With r2SCAN, we obtain for FeIr in Pm-3m, #221 a density of 15.41 g/cm³, an energy above competing phases of -56 meV/atom, a cohesive energy of 6.09 eV/atom and a states at Fermi level of 0.24 per eV per atom.

Calculations on Ta4VC5 in I4/m, #87 with revTPSS yield a magnetic moment of 0.00 μB per atom.

Calculations on tetragonal BaO2 in I4/mmm with HSE06 yield a calculated least direct gap of 3.82 eV.

With r2SCAN, we obtain for W2NiB2 in Immm, #71 a formation energy of -0.46 eV per atom.

Calculations on Sr7Ta2O12 in P2/c, #13 with r²SCANh yield a magnetic moment of 0.00 μB per atom.

With r²SCAN+rVV10, we obtain for Sr3Pt2Sb2I in R-3m, #166 a density of 7.10 g/cm³, an energy above competing phases of -16 meV/atom, a cohesive energy of 4.43 eV/atom and a states at Fermi level of 0.15 per eV per atom.

Calculations on Ir2NbGa in P4/nmm, #129 with r2SCAN yield a volume of 15.3 Å³ per atom.

In experiments on HfC (phase not stated), the mean surface energy is 1.825 J/m² (1773 K, multiphase equilibrium). Calculations on the (100) surface plane of rocksalt hafnium carbide in Fm-3m, #225 with r2SCAN yield a surface energy of 1.86 J/m².

Calculations on BiAs3O6 in P21 with HSE06 yield a calculated least direct gap of 3.87 eV, a calculated band gap with spin-orbit coupling of 3.60 eV, a density of 4.76 g/cm³ and an energy above competing phases of 38 meV/atom.

With r2SCAN, we obtain for AgCu2VO4 in C2/c, #15 a shear modulus of 18 GPa and a Young's modulus of 49 GPa.

Calculations on HfTi3O8 in C222, #21 with r²SCAN+rVV10 yield a volume of 12.0 Å³ per atom.

With r2SCAN, we obtain for the (110) surface plane of Mo4CrGe3 in I4/mcm, #140 a surface energy of 1.77 J/m².

With r²SCAN+rVV10, we obtain for the (001) surface plane of TlIn2F7 in C2/m, #12 an ionization energy of 7.78 eV.

With r²SCAN+rVV10, we obtain for BiTcO5 in P-1 a formation energy of -1.45 eV per atom.

With r2SCAN, we obtain for Zr2Ni12P7 in P-6, #174 a shear modulus of 81 GPa and a Young's modulus of 216 GPa.

Calculations on HgGaO2 in C2/m, #12 with r2SCAN yield a density of 8.95 g/cm³, a cohesive energy of 3.50 eV/atom and a states at Fermi level of 0.035 per eV per atom.